First-principles data

V_O with added S near the a-HfO$_{2}$/a-In$_{2}$O$_{3}$ interface (2.4 Å from interface 1 on the amorphous In$_{2}$O$_{3}$ side) was studied in HISS (remark: one site in one model; a lower structure may be missing; includes a wider rearrangement of the stack; its depth differs with its charge; not checked against measurements), where its binding energy (positive if bound) relative to a free S atom (Fermi level at the CBM of amorphous In2O3) equals 2.70 eV. V_O with added S near the a-SiO$_{2}$/a-InGaZnO$_{4}$ interface (6.4 Å from interface 1 on the amorphous InGaZnO$_{4}$ side) was studied in HSE06 hybrid DFT (remark: one site in one model; a nearby site is lower; a lower state of another sort isn't counted; a lower structure may be missing; includes a wider rearrangement of the stack; not checked against measurements), where its binding energy (positive if bound) relative to a free S atom (charge +2 before and after) equals 2.88 eV. V_O with added S near the a-Al$_{2}$O$_{3}$/a-InGa$_{3}$Zn$_{2}$O$_{8}$ interface (0.3 Å from interface 1 on the amorphous InGa$_{3}$Zn$_{2}$O$_{8}$ side) was studied in r2SCAN meta-GGA (remark: one site in one model; includes a wider rearrangement of the stack; a lower structure may be missing; its depth differs with its charge; not checked against measurements), where its binding energy (positive if bound) relative to a free S atom (charge +2 before and after) equals 1.75 eV.